{"compound": "bilayer of α-In2Se3-type In2Te3 (fourfold side up) on α-In2Se3-type In2Te3 (fourfold side down) in AbBcA AcBbA stacking", "system": "registry given bottom first, anions in caps", "method": "optB86b-vdW", "remark": "not checked against measurements; a layer's own planes slip at some shifts, so it may keep its form only by symmetry; sensitive to the choice of valence shells", "interlayer spacing d (between the facing atomic planes) [Å]": 4.063}
{"compound": "bilayer of BiTeBr (Br-Bi-Te from the bottom) on BiTeBr (Te-Bi-Br from the bottom) in AbC AcB stacking", "system": "registry given bottom first, anions in caps", "method": "DFT (LDA)", "remark": "not checked against measurements", "interlayer spacing d (between the facing atomic planes) [Å]": 2.768, "potential step (top vacuum minus bottom vacuum) [mV]": -14.9, "interlayer shear mode of rigid layers [cm-1]": 13.2, "rigid-layer breathing mode frequency [cm-1]": 23.7, "difference in mean electrostatic potential at the atomic sites (upper layer minus lower) [mV]": -16.8}
{"compound": "a parallel bilayer of Bi2SeTe2 in AbCaB CaBcA stacking", "system": "sites lettered from the bottom, anions in capitals", "method": "optB86b-vdW", "remark": "not checked against measurements; sensitive to the choice of valence shells", "interlayer spacing d (between the facing atomic planes) [Å]": 2.881}
{"compound": "bilayer of GaSe-type GaInSe2 (Se-Ga-In-Se from the bottom) in AbbA BaaB stacking", "system": "registry given bottom first, anions in caps", "method": "DFT (LDA)", "remark": "not checked against measurements", "interlayer spacing d (between the facing atomic planes) [Å]": 3.028, "potential step (top vacuum minus bottom vacuum) [mV]": -451.4, "interlayer shear mode of rigid layers [cm-1]": 12.8, "rigid-layer breathing mode frequency [cm-1]": 25.9}
{"compound": "a bilayer of H-MoSeTe (Se-Mo-Te from the bottom) in AbA BaB stacking", "system": "sites lettered from the bottom, anions in capitals", "method": "rev-vdW-DF2", "remark": "not checked against measurements; sensitive to the choice of valence shells", "interlayer spacing d (between the facing atomic planes) [Å]": 3.273}
{"compound": "antiparallel bilayer CdI2-type ZnCl2 on GaS, AbbA BaC stacking", "system": "stacking written from the bottom layer up, anion sites capitalized, lattice mismatch fully accommodated by strain", "method": "rev-vdW-DF2", "remark": "not checked against measurements", "interlayer spacing d (between the facing atomic planes) [Å]": 3.132, "potential step (top vacuum minus bottom vacuum) [mV]": 70.5, "interlayer shear mode of rigid layers [cm-1]": 16.0, "rigid-layer breathing mode frequency [cm-1]": 33.8}
{"compound": "bilayer of GaSe-type Ga2SSe (S-Ga-Ga-Se from the bottom) on PtSe2 in AbC AccA stacking", "system": "stacking written from the bottom layer up, anion sites capitalized, lattice mismatch fully accommodated by strain", "method": "r²SCAN+rVV10", "remark": "not checked against measurements", "interlayer spacing d (between the facing atomic planes) [Å]": 3.144, "potential step (top vacuum minus bottom vacuum) [mV]": 360.0, "interlayer shear mode of rigid layers [cm-1]": 14.6, "rigid-layer breathing mode frequency [cm-1]": 24.8, "2D electron density lost by the bottom layer to the top layer [×10¹² cm⁻²]": -4.20}
{"compound": "bilayer of MoSiGeN4 (N-Si-N-Mo-N-Ge-N from the bottom) in AbBcBbA BcCaCcB stacking", "system": "registry given bottom first, anions in caps", "method": "rev-vdW-DF2", "remark": "not checked against measurements", "interlayer spacing d (between the facing atomic planes) [Å]": 2.960, "potential step (top vacuum minus bottom vacuum) [mV]": -958.2, "interlayer shear mode of rigid layers [cm-1]": 15.6, "rigid-layer breathing mode frequency [cm-1]": 29.2}
{"compound": "a bilayer of SnSSe (S-Sn-Se from the bottom) on SnSe2 in AbC AcB stacking", "system": "sites lettered from the bottom, anions in capitals, strained to a common lattice", "method": "rev-vdW-DF2", "remark": "not checked against measurements; sensitive to the choice of valence shells", "interlayer spacing d (between the facing atomic planes) [Å]": 2.916}
{"compound": "bilayer of boron phosphide on MoSSe (Se-Mo-S from the bottom) in AbA Bc stacking", "system": "stacking written from the bottom layer up, anion sites capitalized, lattice mismatch fully accommodated by strain", "method": "rev-vdW-DF2", "remark": "not checked against measurements; sensitive to the choice of valence shells", "interlayer spacing d (between the facing atomic planes) [Å]": 3.262}
{"compound": "PtSe2-supported PtSSe layer (Se-Pt-S upward) in AbC AcB registry", "system": "stacking written from the bottom layer up, anion sites capitalized, lattice mismatch fully accommodated by strain", "method": "DFT (LDA)", "remark": "not checked against measurements", "interlayer spacing d (between the facing atomic planes) [Å]": 2.714, "potential step (top vacuum minus bottom vacuum) [mV]": -540.9, "interlayer shear mode of rigid layers [cm-1]": 20.5, "rigid-layer breathing mode frequency [cm-1]": 30.8}